DFT results

ωB97X-D3(BJ) run on gaseous Cr(C6H6)⁻, sextet, in loosely held pieces, anion of: (benzene)chromium finished: shortest Cr–C distance = 4.406 Å
r2SCAN+rVV10//rev-vdW-DF2 run on reaction IrO(Cp)* → Ir(Cp)* + O* on Ir(100) (remark: this method puts whole depositions too far uphill; an adsorbate's ring lies on the surface, and has nearly left its metal) finished: energy of reaction with all species adsorbed separately = -0.39 eV
HSE06 on r2SCAN geometries run on a-GaZnO (Ga:Zn = 1:5), O atom (bonded to 4 Zn; 3.36 Å from the defect) at an O vacancy holding one H (charge +1; as H on metal; the missing O was bonded to 1 Ga and 3 Zn; nearest metals Zn at 1.9 Å, Ga at 2.0 Å, Zn at 2.0 Å, Zn at 2.4 Å and Zn at 3.1 Å) (remark: such values missed their lab check; a learned potential made the glass) finished: ¹⁷O quadrupole coupling constant (C_Q) = -1.22 MHz
HSE06 on r2SCAN geometries run on amorphous phase of In-Ga-Zn-O with 5:1:3 cation stoichiometry, O atom (bonded to 4 Zn; 3.93 Å from the defect) at an O vacancy with one H 3.0 Å away (charge -1; as H on metal; the missing O was bonded to 1 Ga and 2 Zn; the metals nearest to the vacant site are Ga at 1.6 Å, Zn at 1.7 Å, Zn at 2.0 Å, Zn at 3.0 Å and Zn at 3.2 Å) (remark: such values missed their lab check; a learned potential made the glass; it may ionize in a larger cell; metals trap two of the electrons, and in HSE06 such forms are almost never as stable as charge +1) finished: ¹⁷O quadrupole coupling constant (C_Q) = 3.24 MHz
r²SCAN run on o-ZrO₂ (Pca2₁, polar) with 3.12% of O sites vacant and uncompensated, in-plane lattice fixed to that of the (001)-oriented polar phase under 0% biaxial strain, own lowest-energy orientation, Zr₃₂O₆₂ supercell (remark: not checked against measurements) finished: short lattice constant of the pseudocubic cell = 5.074 Å, length of the middle pseudocubic axis = 5.076 Å, longest edge of the pseudocubic cell = 5.282 Å
rev-vdW-DF2 run on bare (0001) surface of θ-TaN ending in an Ta layer, ordered monolayer of the thiol C12H26S (R-SH → RS* + ½ H2, R = dodecyl), 5.38 × 10¹⁴ molecules/cm², 2 per cell (remark: not checked against measurements; the uncoated surface has a lower, rebuilt form) finished: reaction energy per molecule relative to the uncoated surface and gas-phase molecules (negative = favorable) = -3.58 eV, ΔE_rxn per unit area (vs uncoated surface + gas, negative if exothermic) = -19.3 eV/nm²
RPBE//r2SCAN+rVV10 run on MnCl₂(101̄4) surface, reaction Mn(PEt3)* + PEt3(g) → Mn(PEt3)2* at a top Mn atom (originally bonded to 5 Cl), surface area of 1.58 nm² per cell (remark: not checked against measurements; a state may be metastable) finished: reaction energy of the ligand uptake step = 0.61 eV
B3LYP-D4/C-PCM run on the first transition state in the aqueous oxidation of the Si-Ge bond of SiH(GeH3)(OH)-GeH3 (a cluster model of SiGe) by H2SO5, 3 further explicit waters, etchant at 1 mol/L, its parts already together, multistep oxidation; at this point: Si-O forms and H transfer finished: distance between the central Si and the leaving Ge = 2.397 Å, unsigned wavenumber of the imaginary mode = 34 cm-1, Si···O distance for the bond being formed = 3.410 Å, angle θ between the incipient bond and the bond to the leaving group (LG) = 80 °
r²SCAN run on amorphous phase of In-Ga-Zn-O with 1:3:6 cation stoichiometry, Ga atom (bonded to 4 O; 3.98 Å from the defect) at an O vacancy holding one H (charge +1; as H on metal; the missing O was bonded to 1 Ga and 3 Zn; nearest metals Zn at 1.6 Å, Ga at 2.3 Å, Zn at 2.5 Å, Ga at 3.0 Å and Zn at 3.2 Å) (remark: not checked against measurements; a learned potential made the glass; without the cell's charged background, about 0.2 eV higher per unit of positive charge; with the core hole its sign may differ) finished: Ga 1s BE shift (initial state only) vs. mean Ga BE of the defect-free film = 0.22 eV, initial-state ΔBE(Ga 1s) vs. the same atom without the defect = -0.04 eV
HSE06 on r2SCAN geometries run on a-GaZnO (Ga:Zn = 5:1), O atom (bonded to 2 Ga and 1 Zn; 2.48 Å from the defect) at interstitial H (charge -1; as H on metal; nearest metals Ga at 1.6 Å, Ga at 2.1 Å, Ga at 2.5 Å, Ga at 3.0 Å and Ga at 3.7 Å) (remark: such values missed their lab check; a learned potential made the glass; usually not the lowest form at this charge; includes a lasting rearrangement of the glass) finished: ¹⁷O quadrupole coupling constant (C_Q) = 5.32 MHz
transition-state theory with Eckart tunneling on ωB97M-V//ωB97X-D3(BJ) run on gas-phase reaction between Al(CH₃)₃ and NH₂ yielding Al(CH₂)(CH₃)₂ and NH₃ by abstraction (remark: overstated, as the saddle lies below the reactants) finished: log10 per-collision reaction probability (HPL, 100 °C) = -0.8, log10 per-collision reaction probability (HPL, 200 °C) = -1.5, log10 per-collision reaction probability (HPL, 300 °C) = -1.9, log10 per-collision reaction probability (HPL, 400 °C) = -2.1
optB86b-vdW on r2SCAN geometries run on molybdenum mononitride (MoN) (space group Pnma), dissolved Fe, element-rich limits at μi = μi(pure element) or where a vacancy formation energy reaches zero, other compounds neglected (remark: not checked against measurements; the perfect host can distort, which makes this less sure; this route is in doubt) finished: equilibrium interstitial diffusion activation energy Q in the Mo-rich limit, measured from its lowest-energy site = 5.95 eV, equilibrium interstitial diffusion activation energy Q in the N-rich limit, measured from its lowest-energy site = 7.03 eV